Calculations on Cd2Ge2STe3 [P4/mmm, No. 123] with HSE06 yield a calculated band gap E_g of 0.0 eV. Calculations on Bi3Li4SbSr4 [I4mm, No. 107] with evGW0@r2SCAN (remark: doubtful: differences from other cells or methods may come from unequal k-meshes, smearings or other settings) yield a calculated smallest valence-to-conduction band gap at the same k-point of 1.385 eV. With HSE06, we obtain for AlGaHf6N [P3m1, No. 156] (keeping the Hf6InGaN lattice) a density of states N(E) averaged over approximately E_F ± 0.2 eV of 0.608 states/eV per atom. With G0W0+BSE, we obtain for FK3S [Pm-3m, No. 221] a median optical transition energy of 6.520 eV. Calculations on GaMg2Ru [P63/mmc, No. 194] with PET-OMAD-S (machine-learned potential) yield a Hill shear modulus of 38.23 GPa, a Hill Young's modulus E_H of 100.3 GPa, an elastic constant C11 of 162.4 GPa, an elastic constant C12 of 95.94 GPa, an elastic constant C13 of 53.78 GPa and an elastic constant C33 of 107.4 GPa. Calculations on C13H10N4S5 [C2, No. 5] with rVV10 yield an orientationally averaged effective hole mass (harmonic average) of 1.073 m0. With PET-MAD-S 1.6 (machine-learned potential), we obtain for In4ScTa2 [I4/mmm, No. 139] a bulk modulus B of 107 GPa. Calculations on Ag2La4MgZn [R-3m, No. 166] with PET-OMat-S (machine-learned potential) yield an average volume per atom of 29 Å³/atom. Calculations on Mg6PtRh2 [P-3m1, No. 164] with PBEsol yield a bulk modulus B of 86 GPa. Calculations on AlGaSSe2 [Pmm2, No. 25] with PBEsol0 yield a calculated band gap E_g of 3.7 eV. With WC, we obtain for Co3NiSi4Zr2 [C222, No. 21] (remark: doubtful: it includes the strain energy of another functional's geometry) an E_f of -0.9 eV per atom. With r²SCAN, we obtain for B5GaInSb7 [R3m, No. 160] an average volume per atom of 22 Å³/atom. Calculations on AlCLa [Cmcm, No. 63] with PET-MAD-S 1.6 (machine-learned potential) yield an E_f of -0.4 eV per atom. With HSEsol, we obtain for AlLuSe4Zn [I-4, No. 82] (at a pressure of 1 GPa) a calculated band gap E_g of 2.8 eV. With PBEsol, we obtain for N3Sc2Ti [Cmmm, No. 65] a density of states N(E) averaged over approximately E_F ± 0.4 eV of 0.212 states/eV per atom, a Hill shear modulus of 185.1 GPa, a Hill Young's modulus E_H of 441.4 GPa, a highest Γ-point phonon frequency of the simulation cell of 600.0 cm⁻¹, a Poisson's ratio (Voigt–Reuss–Hill average) of 0.193 and a longitudinal sound velocity v_l (polycrystalline) of 10.09 km/s. With HSE06, we obtain for vacancy-ordered double perovskite Br6Rb2Se an average volume per atom of 34 Å³/atom.